First-principles data

r²SCAN run on amorphous indium gallium oxide with an atomic In:Ga ratio of 1:2, O atom (bonded to 1 In and 2 Ga; 2.83 Å from the defect) at an O vacancy (charge +2; the missing O was bonded to 2 In and 1 Ga; nearest metals Ga at 2.2 Å, In at 2.5 Å, Ga at 2.5 Å, In at 2.9 Å and In at 3.5 Å) (remark: not checked against measurements; a learned potential made the glass; without the cell's charged background, about 0.2 eV higher per unit of positive charge; with the core hole its sign may differ) finished: initial-state O 1s binding-energy shift (relative to its element's mean in the defect-free film) = -0.11 eV, initial-state O 1s binding-energy shift (relative to the same atom without the defect) = 0.07 eV
r²SCAN run on amorphous gallium zinc oxide with an atomic Ga:Zn ratio of 2:1, Ga atom (neighbours O at 1.82, 1.83 and 1.86 Å; H at 1.60 Å; nearest metal Ga at 2.95 Å; 1.6 Å from the defect) at an O vacancy holding two H (charge 0; as two H on metals; the missing O was bonded to 2 Ga and 1 Zn; nearest metals Ga at 1.7 Å, Ga at 1.9 Å, Zn at 2.0 Å, Zn at 3.0 Å and Ga at 3.1 Å) (remark: not checked against measurements; a learned potential made the glass; with the core hole its sign may differ) finished: initial-state Ga 1s binding-energy shift (relative to its element's mean in the defect-free film) = 0.14 eV, initial-state Ga 1s binding-energy shift (relative to the same atom without the defect) = 0.32 eV